Calculated properties

With rVV10, we obtain for ZrBa2Li2S5 (#12) a me* of 0.53 m₀.

Calculations on AlAuS2 (#13) with DFT-LDA yield a me* of 0.26 m₀.

Calculations on a sheet of ordered WS1.5Te0.5 (#10) (number of layers: 3) with HISS yield a me* of 0.52 m₀.

With r²SCAN, we obtain for ordered Cs1.5K0.5ScInO4 (#12) a me* of 0.51 m₀.

With rVV10, we obtain for a sheet of InAgP2Se6 (#163) (number of layers: 4) a me* of 0.14 m₀.

With PBEsol+D3(BJ), we obtain for MgGaAlSeS2Te (P1) (remark: doubtful) a me* of 0.30 m₀.

Calculations on a sheet of ordered ZrS1.75Se0.25 (#8) (number of layers: 2) with TASK yield a me* of 0.54 m₀.

Calculations on Ca3TaN3 (Cmcm) with r²SCAN yield a me* of 0.41 m₀.

Calculations on La3NOS2 (#12) with r2SCAN+D3(BJ) yield a me* of 0.98 m₀.

With rVV10, we obtain for a sheet of digallium pentatelluride (#36) (number of layers: 2) a me* of 0.23 m₀.

Calculations on a sheet of MnS2O6F2 (P-3) (3 layers) with r2SCAN+D3(BJ) (remark: doubtful) yield a me* of 7.88 m₀.

With HISS, we obtain for Ga3InBP5 (#160) a me* of 0.23 m₀.

Calculations on Pb4S3Se (P21/m) with MS0 (remark: doubtful) yield a me* of 0.16 m₀.

With r²SCAN, we obtain for InGa2ScO6 (#15) a me* of 0.33 m₀.

With r²SCAN, we obtain for ordered Na0.75Li0.25BeSb (#107) a me* of 0.32 m₀.

With sX-LDA, we obtain for BiGa2Mg4SbN8 (#6) a me* of 0.16 m₀.